## freestanding (101)-oriented tetragonal HfO2 (P42/nmc) thin film with a thickness of 6 cation layers, Miller indices based on a 3.6 × 3.6 × 5.2 Å unit cell, unpassivated, 2 Lu_Hf + 1 V_O per 45 Å² cell, Lu in the surface cation layer
r2SCAN+rVV10 results
remark: not checked against measurements; the doped film is only metastable
solution energy (taking up bixbyite Lu2O3 and giving off monoclinic HfO2): -0.523 eV per Lu
change on doping in the vacuum-level step (face near the dopants minus far face): 0.08 eV